HSE06 ΔSCF on r²SCAN+rVV10 geometries run on amorphous Al2O3 surface with F at an areal density of 7.2 atoms/nm², B atom (in BCl2; bonded to 2 Cl, and to O of the surface) of reacted BCl3 (split into BCl2 (on O) and Cl (on Al)), at a coverage of 0.90/nm² (remark: not checked against measurements; one small patch, and a learned potential made the glass; the surface is metastable, as it has a lower form; other products may be lower) finished: B 1s XPS peak shift in binding energy, referenced to B with 3 bonded Cl neighbours in BCl3 vapour = -0.73 eV
PBEsol ΔSCF on r²SCAN+rVV10 geometries run on clean (010) face of orthorhombic NiSi (Pnma, shortest axis b), B atom (in B2H5; bonded to 3 H and B, and to Si and Ni of the surface) of reacted B2H6 (split into B2H5 (on Ni and Si) and H (on Si)), at a coverage of 0.89/nm² (remark: not checked against measurements; the thin slab distorts; the surface is metastable, as it has a lower form; other products may be lower) finished: B 1s CLS (reference: B bonded to 4 H and B in B2H6 gas, adsorbate-free surface WF added) = -2.24 eV
PBEsol ΔSCF on r²SCAN geometries run on zinc blende gallium monoarsenide in F-43m, B_{As}, charge -2, atom: B with 4 Ga at 2.08 Å, part of the defect (remark: such values missed their lab check, which had only other elements; one k-point can split like atoms by about 0.3 eV) finished: B 1s BE shift referenced to the boron-on-gallium defect with charge 0 = -2.95 eV
HSE06 ΔSCF on r²SCAN geometries run on diamond (carbon), B_{C}–V_{C} pair, charge +1, atom: B with 3 C at 1.54 Å, part of the defect (remark: such values missed their lab check, which had only other elements) finished: B 1s BE shift referenced to the boron-on-carbon defect with charge -1 = 3.41 eV
r²SCAN ΔSCF run on diamond cubic elemental silicon, B_{Si}–Na_{i} pair, charge 0, atom: B with 4 Si at 2.07 to 2.18 Å and 1 Na at 2.36 Å, part of the defect (remark: such values missed their lab check, which had only other elements; one k-point can split like atoms by about 0.3 eV) finished: B 1s BE shift referenced to the boron-on-silicon defect with charge -1 = 0.68 eV, initial-state contribution to the B 1s core-level shift relative to substitutional B on the Si site in charge state -1 = 0.74 eV, final-state contribution to the B 1s core-level shift relative to B on the Si site in charge state -1 = -0.06 eV
r²SCAN ΔSCF on r²SCAN+rVV10 geometries run on Mo(110)-(2×1)-O (θ = 1/2, 3-fold hollow sites), B atom (bonded to 4 H and B; 1.9 Å above the adsorbate-free surface's top heavy atom) of intact adsorbed B2H6, at a coverage of 0.89/nm² (remark: not checked against measurements; at best metastable, as a reacted form is lower) finished: B 1s CLS (reference: B bonded to 4 H and B in B2H6 gas, adsorbate-free surface WF added) = -1.67 eV, ΔBE_initial(B 1s) vs B bonded to 4 H and B in gas-phase B2H6 (adsorbate-free surface WF added) = 1.35 eV, screening contribution to the B 1s binding energy shift with respect to B bound to 4 H and B in gaseous B2H6 (adsorbate-free surface work function added) = -3.02 eV
HSE06 ΔSCF on r²SCAN geometries run on 2H-aluminium nitride, B_{Al}–V_{N} pair, charge +3, atom: B with 3 N at 1.52 to 1.53 Å, part of the defect (remark: such values missed their lab check, which had only other elements) finished: B 1s BE shift referenced to the boron-on-aluminum defect with charge 0 = 1.42 eV
r²SCAN ΔSCF on r²SCAN+rVV10 geometries run on bare m-ZrO2(-111) surface, B atom (in B2H6; bonded to 4 H, and to Zr of the surface) of reacted B2H6 (rearranged), at a coverage of 0.75/nm² (remark: not checked against measurements; other products may be lower) finished: ΔBE(B 1s) vs. B bonded to 4 H and B in B2H6(g) = -3.41 eV, initial-state B 1s CLS vs. B with 4 H and one B as nearest neighbors in B2H6 vapor = -1.21 eV, core-hole screening contribution to the B 1s binding energy shift with respect to B bound to 4 H and another B in gaseous B2H6 = -2.20 eV
PBEsol ΔSCF on r²SCAN geometries run on boron nitride in F-43m, C_{B}, charge +1, atom: B with 4 N at 1.55 to 1.60 Å, 2.6 Å from the defect (remark: such values missed their lab check, which had only other elements) finished: B 1s core-electron binding energy shift (ΔCEBE) relative to the pristine lattice = 0.80 eV
PBEsol ΔSCF on r²SCAN+rVV10 geometries run on clean amorphous InGaZnO4, B atom (bonded to 3 F, and to O of the surface) of intact adsorbed BF3, at a coverage of 0.86/nm² (remark: not checked against measurements; one small patch, and a learned potential made the glass) finished: B 1s XPS peak shift in binding energy, referenced to B with 3 bonded F neighbours in BF3 vapour = -3.08 eV
r²SCAN ΔSCF on r²SCAN+rVV10 geometries run on amorphous SiO2 surface with F at an areal density of 4.1 atoms/nm², B atom (in BCl2; bonded to 2 Cl, and to O of the surface) of reacted BCl3 (split into BCl2 (on O) and Cl (on Si)), at a coverage of 0.69/nm² (remark: not checked against measurements; one small patch, and a learned potential made the glass; the surface is metastable, as it has a lower form; other products may be lower) finished: B 1s XPS peak shift in binding energy, referenced to B with 3 bonded Cl neighbours in BCl3 vapour = -0.34 eV, B 1s XPS shift due to initial-state effects, relative to B with 3 bonded Cl neighbors in BCl3 vapor = 0.07 eV, final-state relaxation contribution to the B 1s chemical shift from boron bonded to 3 chlorine atoms in the free BCl3 molecule = -0.41 eV
HSE06 ΔSCF on r²SCAN geometries run on alpha-gallium mononitride, B_{Ga}–P_{N} pair, charge 0, atom: B with 3 N at 1.64 to 1.65 Å and 1 P at 1.96 Å, part of the defect (remark: such values missed their lab check, which had only other elements) finished: B 1s BE shift referenced to the boron-on-gallium defect with charge 0 = -0.75 eV
HSE06 ΔSCF on r²SCAN geometries run on diamond-cubic Ge in Fd-3m, B on Ge's site next to Si on Ge's site, at the measured lattice, charge -1, atom: B with 1 Si at 2.08 Å and 3 Ge at 2.15 to 2.16 Å, part of the defect (remark: such values missed their lab check, which had only other elements; one k-point can split like atoms by about 0.3 eV) finished: B 1s BE shift referenced to the boron-on-germanium defect with charge -1 = -0.09 eV
RPBE ΔSCF on r²SCAN+rVV10 geometries run on bare W(110), B atom (bonded to 4 H and B, and to 2 W of the surface) of intact adsorbed B2H6, coverage 0.88 per nm² (remark: not checked against measurements; partly dissociated, with a bond stretched by over 18%; at best metastable, as a reacted form is lower) finished: B 1s CLS (reference: B bonded to 4 H and B in B2H6 gas, adsorbate-free surface WF added) = -1.71 eV
RPBE ΔSCF on r²SCAN+rVV10 geometries run on bare CoSi2(111), ending in a Si-Co-Si trilayer, B atom (in BF2; bonded to 2 F, and to Co of the surface) of reacted BF3 (split into BF2 (on Co) and F (on Si)), coverage 0.91 per nm² (remark: not checked against measurements; other products may be lower) finished: ΔBE(B 1s) vs. B bonded to 3 F in gas-phase BF3, after adding the work function Φ of the adsorbate-free surface = -6.13 eV
PBEsol ΔSCF on r²SCAN geometries run on 4H-carborundum, B_{C}–O_{i} pair, 4H polytype, charge -1, on the C site with 4 Si at 1.89 Å, atom: B with 1 O at 1.43 Å and 3 Si at 1.89 to 1.90 Å, part of the defect (remark: such values missed their lab check, which had only other elements) finished: B 1s BE shift referenced to the boron-on-silicon defect with charge -1 = -2.82 eV
PBEsol ΔSCF on r²SCAN+rVV10 geometries run on Ru(0001)-(2×2) with 0.25 ML of O in hcp sites, B atom (bonded to 4 H and B) of intact adsorbed B2H6, at a coverage of 0.99/nm² (remark: not checked against measurements; at best metastable, as a reacted form is lower) finished: B 1s CLS (reference: B bonded to 4 H and B in B2H6 gas, adsorbate-free surface WF added) = -2.41 eV
r²SCAN ΔSCF on r²SCAN+rVV10 geometries run on bare RuAl(110), B atom (bonded to 3 H, and to 2 Ru and Al of the surface) of intact adsorbed BH3, coverage 1.00 per nm² (remark: not checked against measurements; partly dissociated, with a bond stretched by over 18%) finished: ΔBE(B 1s) vs. B bonded to 3 H in gas-phase BH3, after adding the work function Φ of the adsorbate-free surface = -4.25 eV, B 1s binding-energy shift excluding final-state relaxation, with the pre-adsorption surface work function added (reference: B bonded to 3 H in gas-phase BH3) = 0.74 eV, core-hole screening part of ΔEB(B 1s) relative to B coordinated by 3 H in BH3(g), with the adsorbate-free work function Φ added = -4.99 eV